Crystal  Symmetry  System  Method  Remark  Result
Pt2Sn3  No. 11  +3% (010) biaxial strain, out-of-plane dimension fixed  CHGNet 0.3.0 (machine-learned potential)  -  energy relative to the unstrained structure 8.997 meV per atom; mean in-plane normal stress in the tension-positive convention 1.852 GPa
TiAlO3  No. 62  +1.5% biaxial strain parallel to (001)  PET-OMat-S (machine-learned potential)  -  energy relative to the unstrained structure 4.921 meV per atom; mean in-plane normal stress in the tension-positive convention 5.467 GPa
B2 RhAl  -  +1.5% biaxial strain parallel to (001)  MACE-MPA-0 (machine-learned potential)  -  energy relative to the unstrained structure 6.144 meV per atom; mean in-plane normal stress in the tension-positive convention 4.804 GPa
SiO2  P6322  -0.8% uniaxial strain along [0001]  PET-OMat-S (machine-learned potential)  -  energy relative to the unstrained structure 0.654 meV per atom; uniaxial stress (+ tensile, − compressive) -1.653 GPa
CoB  No. 62  +1.5% (100) biaxial strain, out-of-plane dimension fixed  PET-MAD-S 1.6 (machine-learned potential)  -  energy relative to the unstrained structure 6.997 meV per atom; mean in-plane normal stress in the tension-positive convention 9.673 GPa
SrCaPb  No. 62  [010]–[001] shear strain: +1.2%  GGA-PBEsol  -  energy relative to the unstrained structure 0.368 meV per atom; shear stress component 0.282 GPa
Pb4HgTe5  I4/mmm  +1% biaxial strain in the (001) plane  r²SCAN  -  energy relative to the unstrained structure 2.014 meV per atom; mean in-plane normal stress in the tension-positive convention 0.965 GPa
Xe  No. 194  -3.6% biaxial strain parallel to (0001)  rVV10  -  energy relative to the unstrained structure 8.075 meV per atom; mean in-plane normal stress in the tension-positive convention -0.707 GPa
In2AlP2As  No. 156  -1.6% biaxial strain parallel to (0001)  PET-OMAD-S (machine-learned potential)  -  energy relative to the unstrained structure 5.415 meV per atom; mean in-plane normal stress in the tension-positive convention -2.247 GPa
Cu4P3S4  P-1  -0.8% biaxial strain in the (001) plane  GGA-PBEsol  -  energy relative to the unstrained structure 0.807 meV per atom; mean in-plane normal stress in the tension-positive convention -0.831 GPa
Sc5CoGa4  No. 123  -2% biaxial strain parallel to (001)  SevenNet-0 (machine-learned potential)  -  energy relative to the unstrained structure 1.263 meV per atom; mean in-plane normal stress in the tension-positive convention -0.310 GPa
Ti4RuAu  P4/mmm  +2.4% uniaxial strain along [001]  GGA-PBEsol  doubtful  energy relative to the unstrained structure 2.744 meV per atom